At the a photodiode's simulation (drift-diffusion, with HSE06's gap and carriers and r2SCAN's spectrum) level, In2Al3BiSb4 [R3m] (wavelength: 980, thickness: 1000, diameter: 20, bias: 1, gap: HSE06, bands: hse06) shows a photodetector bandwidth of 41.08 GHz, a quantum efficiency under 980 nm illumination of 78 %, a bandwidth-efficiency product of 32.18 GHz and a saturation photocurrent per unit area of 3620.4 A/cm².
According to a photodiode's simulation (drift-diffusion, with HSE06's gap and AMSET on r2SCAN's bands), La2Pd2O5 [P4_2/m] has a photodetector bandwidth of 0.70 GHz, a bandwidth-efficiency product of 0.70 GHz, a saturation photocurrent per unit area of 81.8 A/cm² and a quantum efficiency under 248 nm illumination of 100 %.
At the a photodiode's simulation (drift-diffusion, with HSE06's gap and AMSET on r2SCAN's bands) level, PdPS [Pbcn] shows a photodetector bandwidth of 3.64 GHz, a bandwidth-efficiency product of 0.62 GHz, a saturation photocurrent per unit area of 899.7 A/cm² and a quantum efficiency under 630 nm illumination of 17 %.
According to a photodiode's simulation (drift-diffusion, with HSE06's gap and carriers and r2SCAN+rVV10's spectrum), RbNbS2 [P-6m2] (wavelength: 850, thickness: 1500, diameter: 20, bias: 2, gap: HSE06, bands: hse06) has a photodetector bandwidth of 6.47 GHz, a quantum efficiency under 850 nm illumination of 98 %, a bandwidth-efficiency product of 6.31 GHz and a saturation photocurrent per unit area of 603.6 A/cm².